Computed values

Formula; Symmetry; Functional; V/N [Å³/atom]
C16H15IN2; P-1; r2SCAN+rVV10; 10.2